First-principles data

| formula | space group | functional | calculated bandgap [eV] |
|---|---|---|---|
| rhombohedral LaFeO3 | - | r²SCAN | 1.7 |
| SrZn(CO3)2 | P-42_1m, No. 113 | HSE06 | 5.6 |